DFT results

Crystal; Space group; Case; experimental value; Theory; Remark; Result
Ba4InSb3O12; I41/amd; -; -; perturbation theory for the dielectric response (r²SCAN); -; ε_∞ (polaron model input) 5.52
Y2Zr4O11; Cm, monoclinic; -; (ZrO2)0.8(Y2O3)0.2 (alloy, cubic, Fm-3m): Young's modulus = 185 GPa (single crystal, 293 K, static modulus, after annealing); r²SCAN; -; "G 97 GPa; elastic modulus 251 GPa"
Mg2Ti3O8; P-1, triclinic; (001) surface; -; r²SCAN; -; VBM depth below vacuum 6.55 eV
Tl2SrSb4Si4O20; Pc, monoclinic; -; -; HSE; -; calculated E_g 4.30 eV
Zr3C2Cl2; P-3m1, trigonal; -; -; r²SCAN; -; volume per atom 17.3 Å3/atom
LuAgP2S6; P-31c; -; -; HSE06+D3; -; ΔE_f -0.81 eV atom⁻¹
TaCuSi; I4/mmm, tetragonal; -; -; r²SCAN; -; ΔE_f -0.43 eV atom⁻¹
NbAl4; Cmcm, orthorhombic; start: r²SCAN; -; G0W0 from r²SCAN; -; "G0W0 electron lifetime at 2 eV 7.2 fs; G0W0 electron inelastic mean free path at 2 eV 3.1 nm; quasihole lifetime at 2 eV from one-shot GW 8.5 fs; hot-hole inelastic mean free path λ_h at 2 eV from one-shot GW 3.7 nm; G0W0 electron inelastic mean free path at 5 eV 1.0 nm"
Cu2Ta2Nb2O11; C2/c; -; -; r²SCAN+U; -; "calculated density 6.72 g/cm^3; energy above the convex hull of competing phases 25 meV per atom"
Sc2AlSi2; Immm, orthorhombic; spin-orbit: if heavy; -; r²SCAN; -; "ρ_ph(300 K) along the best-conducting direction (r2SCAN, SOC-corrected where applicable) 12.54 μΩ·cm; r2SCAN electrical resistivity anisotropy ratio (max/min, including any SOC correction) 2.75; phonon contribution to the resistivity at 77 K from Ziman's formula with the r2SCAN functional and any spin-orbit coupling (SOC) correction 1.71 μΩ·cm; relative increase in electron-phonon resistivity with temperature at 300 K in r²SCAN (spin-orbit correction included, if any) 0.408 % per K; Drude momentum relaxation time of electrons at 300 K in r2SCAN, with any spin-orbit coupling correction included 13.3 fs; unscreened plasma frequency (r2SCAN, spin-orbit corrected where applicable) 4.31 eV"
delafossite silver cobalt oxide; R-3m, rhombohedral; -; -; r²SCAN+U; -; volume per atom 10.9 Å3/atom
Zn2Pt2HfO8; Pnnm, orthorhombic; -; -; r²SCAN; -; magnetization M 0.00 Bohr magnetons per atom
Nb3TeIBr3Cl3; P3m1, trigonal; -; -; r²SCAN+rVV10; -; compression modulus 25 GPa
ZnCo2Se4; Fd-3m, cubic; temperature: 600, bands: hse06, carriers: electrons, doping: 19; -; strained cells' levels (r²SCAN, without spin-orbit coupling); -; conduction-band deformation potential 2.1 eV
Ga4Al2P4S3; Imm2; -; -; r²SCANh; -; magnetization M 0.00 Bohr magnetons per atom
LiAgLu2Mg8S12; P1, triclinic; temperature: 300; -; Boltzmann equation in PET-MAD, on a structure that the potential relaxed and DFT didn't; -; "four-phonon scattering rate normalized to the total rate for heat-carrying phonons at 300 K (BTE with MLP force constants) 10.0 %; phonon MFP at 50% of cumulative κ_L at 300 K from the Boltzmann transport equation with an MLIP 5.8 nm; a-axis lattice thermal conductivity at 300 K (BTE, machine-learned potential) 1.48 W/m-K; phononic thermal conductivity κ_ph parallel to the crystallographic b axis at 300 K from the BTE with a machine learning potential (MLP) 1.32 W/m-K; κ_ph ∥ c (300 K, BTE, ML potential) 1.17 W/m-K"
gamma′-vanadium(V) oxide; -; temperature: 300; V2O5 (Pmmn): thermal conductivity = 4.4 W/(m K) (298 K); r²SCAN+U; -; "lattice thermal conductivity along the most conductive direction at 300 K (BTE, r2SCAN+U) 3.44 W/m-K; average κ_L at 300 K without isotope scattering (r2SCAN+U, phonon BTE) 2.13 W/m-K; 4-phonon to total scattering rate ratio τ_4ph⁻¹/τ_tot⁻¹ for heat-carrying modes (phonon BTE, r2SCAN+U, 300 K) 20.2 %; Λ_50 (r2SCAN+U phonon BTE, 300 K) 4.0 nm; κ_L along a at 300 K (BTE, r2SCAN+U) 1.26 W/m-K; lattice thermal conductivity along the b axis at 300 K (BTE, r2SCAN+U) 3.44 W/m-K"
CuAlSi2As4; Pc; -; -; r²SCAN; -; ΔE_f -0.24 eV atom⁻¹
tin monoselenide; P63/mmc, hexagonal; -; SnSe (orthorhombic, Pnma): band gap = 0.9 eV; HSE; -; calculated E_g 0.00 eV
Cs4HfSe4; P-43n, cubic; -; -; HSE; -; calculated E_g 3.70 eV
DyLu3Hg4; Im-3m, cubic; -; -; GGA-PBEsol; 4f moments left out; magnetization M 0.00 Bohr magnetons per atom
Ag4SbAsS6; Cm; -; -; r²SCAN; -; calculated direct gap E_g^dir 1.16 eV
LuMg2S3; P-3m1, trigonal; (10-12) surface; -; r²SCAN; -; work function 2.23 eV
TmCuTe2; P3m1, trigonal; -; -; HSE; 4f levels left out; "calculated direct gap E_g^dir 2.14 eV; calculated band gap with SOC 0.93 eV"
Cs3Rb6Tl3Re12Te29Se; R3, rhombohedral; -; -; r²SCAN+rVV10; -; ΔE_f -0.48 eV atom⁻¹
MgNi2O4; Fd-3m, cubic; -; -; r²SCAN; -; ΔE_f -1.60 eV atom⁻¹
Li2Mg3Be12SiN12; P-31m, trigonal; -; -; MPB, on r²SCAN with the gap of HSE06; -; shortest wavelength with anomalous dispersion in a waveguide 505 nm
TiSnF6; Cc, monoclinic; -; -; a learned potential, harmonic, on a structure that the potential relaxed and DFT didn't; -; "frequency of the softest zone-centre optic mode with a machine-learning interatomic potential (negative when imaginary) -6 cm⁻¹; ω_max(Γ) (MLIP, no LO-TO splitting) 726 cm⁻¹; lowest phonon frequency at cell-doubling wavevectors from a machine-learning potential (negative if imaginary) 31 cm⁻¹; highest phonon frequency from a machine-learned interatomic potential 747 cm⁻¹"
ordered Na1.5Li1.5FeF6; Ia-3d, cubic; -; -; r²SCAN; -; compression modulus 48 GPa
CsTlCu2O2; Pmmn, orthorhombic; temperature: 300; -; Boltzmann equation in the hybrid HSE06; -; "orientation-averaged phonon thermal conductivity at 300 K calculated with the HSE06 hybrid functional 0.50 W/m-K; smallest eigenvalue of κ_lat (HSE06, phonon BTE, T = 300 K) 0.30 W/m-K; κ_L,max/κ_L,min at 300 K (HSE06, BTE) 2.00; phonon ⟨Γ/ω⟩ at 300 K (HSE06, BTE) 7.34 %; ratio of coherences' conductivity κ_C to total lattice thermal conductivity at 300 K (Boltzmann equation, HSE06) 33.45 %"
Lu2ZnS4; Fd-3m, cubic; -; -; an independent-particle absorption spectrum (r²SCAN+rVV10, shifted to HSE06's gap); -; "calculated absorption onset offset E_onset − E_g 1.51 eV; birefringence Δn at 589 nm 0.000; n(589 nm) 2.55"
TiTa2O6; P42/mnm, tetragonal; -; -; r²SCAN+U; -; "r2SCAN+U full-QHA orientation-averaged linear expansion coefficient α_L(300 K) 3.0 ppm/°C; r²SCAN+U fraction of the positive part of CTE(300 K) compensated by modes with γ_i < 0 15 %; phonon thermal conductivity over coefficient of linear thermal expansion (κ_ph/α) at 300 K from r2SCAN+U 2.72 MW/m"